Calculated properties

Nb4S5Se3 (space group P3m1) / PBE+D3(BJ) (remark: doubtful) / density of states within about 0.4 eV of the Fermi level: 0.696 states/eV per atom
PbGe2Si7 (space group R3m) / PBE / volume: 23 Å³/atom